## a-SiO2 with an OH site density of 4.1 sites/nm², reaction O-H* + Hf(MeCp)2Me(OMe) → O-Hf(MeCp)2(OMe)* + CH4 (Hf(MeCp)2Me(OMe) = methoxo(methyl)bis(methylcyclopentadienyl)hafnium) at a full inhibitor layer of bis(dimethylamino)dimethylsilane (bound by SiMe2(NMe2)2 + H* → SiC4H12N* + C2H7N; 2.1 per nm²), lateral cell area: 1.45 nm²
ωB97M-V//r2SCAN+rVV10 results
remark: not checked against measurements; one patch of a glass that a learned potential made; the slab has a lower form
transition-state energy relative to the separated reactants: 0.56 eV
activation energy from the adsorbed state: 1.61 eV
transition-state energy difference between the inhibited and uninhibited surfaces (inhibited − uninhibited, each at its best site): 1.17 eV
adsorbed-product state energy with respect to the isolated reactants: -0.59 eV
energy of the separated products relative to the separated reactants: -1.33 eV